We ran mBEEF on MnCu2 in Cmcm, no. 63 (remark: doubtful: it includes the strain energy of another functional's geometry) and found that its enthalpy of formation is -0.05 eV per atom.
We ran DFT (r2SCAN) on CrGaB2O6 in R-3, no. 148 (parallel magnetic moments) and found that its largest atomic spin magnetic moment is 2.881 μ_B.